{"compound": "a free-standing (101) film of 5 cation layers cut from tetragonal (P42/nmc) Hf0.5Zr0.5O2", "system": "indexed on a 3.6 × 3.6 × 5.2 Å cell, Hf and Zr in alternate planes, with 4 H2O taken up on each face per 45 Å² cell", "method": "one-shot HSE06 on r2SCAN+rVV10 orbitals and geometries", "remark": "not checked against measurements", "energy of the parent bulk crystal relative to the bulk monoclinic (P21/c) phase [meV per cation]": 125.9}
{"compound": "the reaction CH3CNCH2* → CH2CNCH2* + H* on Al-terminated θ-CuAl2(001)", "method": "harmonic transition-state theory on optB88-vdW//rev-vdW-DF2", "remark": "the same calculation in rev-vdW-DF2 missed its lab check on barriers; the surface itself rearranges", "log10(k_rev/s⁻¹) at 300 °C, per site at unit coverages": 3.6}
{"compound": "the reaction SiCl2F* → SiCl2* + F* on Si-terminated PtSi(011) (axes b < a < c)", "method": "RPBE//rev-vdW-DF2", "E_a from the adsorbed reactant [eV]": 0.93}
{"compound": "4H-silicon carbide", "space_group": "P63mc, no. 186", "system": "V_Si-O_C pair, on a hexagonal C lattice site and a quasi-cubic Si lattice site, total spin moment 1 μB in the +1 charge state and 2 μB in the 0 charge state", "method": "DD-r2SCAN", "remark": "may be a broken-symmetry spin state; such values missed their lab check", "lattice relaxation energy in charge state +1, starting from the relaxed structure of charge state 0 [eV]": 0.29, "Huang–Rhys factor S for relaxation in charge state +1 from the geometry of charge state 0": 4.2, "effective phonon energy ħΩ in charge state +1, along the +1/0 configuration coordinate [meV]": 58, "lattice relaxation energy in charge state 0, starting from the relaxed structure of charge state +1 [eV]": 0.27, "Huang–Rhys factor S for relaxation in charge state 0 from the geometry of charge state +1": 4.0, "effective phonon energy ħΩ in charge state 0, along the +1/0 configuration coordinate [meV]": 56}
{"compound": "Mo(110) with 3.6 F per nm² on its terrace", "system": "etch step *MoF2 + *F → MoF3(g) (the Mo is an adatom, and takes F from the terrace), 1.12 nm² cell", "method": "r2SCAN+rVV10", "remark": "the open-shell product is less sure", "ΔZPE of reaction with the products at infinite separation [eV]": -0.04}
{"compound": "MgO (magnesium oxide)", "space_group": "Fm-3m, no. 225", "system": "V_O-Li_Mg pair, energetically preferred configuration in each charge state", "method": "DD-r2SCAN", "remark": "the supercell may bias an open shell's anisotropy; not checked against measurements", "minimum dE_f/dε over defect orientations for biaxial tensile strain in the (001) plane, charge state 0 [meV/%]": -26, "biaxial strain coefficient of the defect formation energy ((001) plane, tensile positive), highest value over all orientations, charge state 0 [meV/%]": -7, "rate of change of the formation energy with uniaxial-stress tensile strain along [110], q = 0, lowest value over orientations [meV/%]": -12, "rate of change of the formation energy with uniaxial-stress tensile strain along [110], q = 0, highest value over orientations [meV/%]": -3}
{"compound": "a-Al2O3 with an OH site density of 7.2 sites/nm²", "system": "Mo(CO)6 adsorbed on a full inhibitor layer of benzotriazole (bound by benzotriazole + OH* → C6H4N3* + H2O; 3.6 per nm²), surface cell area 1.11 nm²", "method": "r2SCAN+rVV10", "remark": "one patch of a glass that a learned potential made; the slab has a lower form", "closest C···H contact, C of the molecule to H of an inhibitor [Å]": 2.75, "elevation of the precursor's Mo above the highest non-hydrogen atom of the undisturbed layer [Å]": 1.8, "net QTAIM (Bader) charge of the adsorbed species [e]": -0.04}
{"compound": "amorphous In-Ga oxide (In:Ga = 1:1)", "system": "Ga atom (bonded to 5 O; 2.38 Å from the defect) at interstitial H (charge -1; as a hydroxyl; nearest metals Ga at 2.4 Å, Ga at 2.5 Å, Ga at 2.5 Å, Ga at 2.8 Å and In at 2.9 Å)", "method": "LAK on r2SCAN geometries", "remark": "such values missed their lab check; a learned potential made the glass; it may ionize in a larger cell; metals trap two of the electrons, and in HSE06 such forms are almost never as stable as charge +1; includes a lasting rearrangement of the glass", "⁷¹Ga quadrupole coupling constant (C_Q) [MHz]": 16.1}
{"compound": "aqueous [FeCl5(H2O)]²⁻", "system": "octahedral, sextet", "method": "B3LYP-D4/C-PCM with no outer waters", "highest normal-mode frequency (harmonic) [cm⁻¹]": 3764}
{"compound": "Cu_3 on low-temperature (α) cristobalite SiO2(101), 4.9 Cl·nm⁻²", "system": "adsorption only, no surface reaction", "method": "rev-vdW-DF2", "remark": "the same calculation in r2SCAN+rVV10 missed its lab check; the flat form may be barely stable, or a saddle", "energy of the heaped or upright form less the flat-lying form [eV]": -0.46}
{"compound": "monoclinic HfO2", "space_group": "P21/c", "system": "La on Hf's site next to a vacancy of O, charge +2, spin 1/2, on the O site with 3 Hf at a mean 2.08 Å, about C1 symmetry, nucleus: Hf with 7 O at 2.06 to 2.18 Å, 4.34 Å from the atom with the most spin", "method": "DFT-HSE06", "remark": "the isotropic part lacks core polarization", "¹⁷⁷Hf A-tensor eigenvalue of smallest magnitude [MHz]": 3.52, "principal component of A(¹⁷⁷Hf) with the second-largest magnitude [MHz]": 3.82, "largest-magnitude principal value of the ¹⁷⁷Hf hyperfine tensor [MHz]": 7.33}
{"compound": "Ge(001) surface with a 2×1 surface unit cell and H termination", "system": "reaction Si (second layer) + Ge (top layer) → Si (top layer) + Ge (second layer) (direct exchange between the top two layers; the two bonded atoms swap places directly, with no adatom or vacancy to help), 2.56 nm² supercell", "method": "transition-state theory on HSE06-D3(BJ)//r2SCAN+rVV10 with a ωB97M-V cluster correction", "remark": "not checked against measurements", "log10(k/s⁻¹) at 300 °C": -14.2, "log10(k/s⁻¹) at 400 °C": -10.0, "log10(k/s⁻¹) at 500 °C": -6.9}